Calculated properties

- Na₂H₆SeSO₁₀ (P1, no. 1): r2SCAN meta-GGA m_e* 0.80 m_e
- InAuS₃ (indium gold sulfide) (Cc, no. 9): DFT (PBEsol) m_e* 0.71 m_e
- PtZnO₂ (platinum zinc oxide) (P4/nmm, no. 129), atomically thin sheet, 2-layer slab: DFT (PBE) (remark: doubtful: the result may have an error that comes from the set-up or the analysis) m_e* 0.16 m_e
- CuI (P3m1): PBEsol+D3(BJ) m_e* 0.22 m_e [expt.: CuI (γ, zincblende, F-43m): electron mass = 0.3 m_e]
- Sb8Te3Se2S7 (Pm): PBE+D3(BJ) m_e* 0.29 m_e
- In₂AlGaO₆ (indium aluminum gallium oxide) (R3, no. 146): r2SCAN meta-GGA m_e* 0.25 m_e
- HfSn2S6 (C2/m), sheet, 2 layers: DFT-LDA m_e* 1.16 m_e
- gallium monoselenide (GaSe) (C2/m, no. 12), atomically thin sheet, layer count 1: rev-vdW-DF2 m_e* 0.31 m_e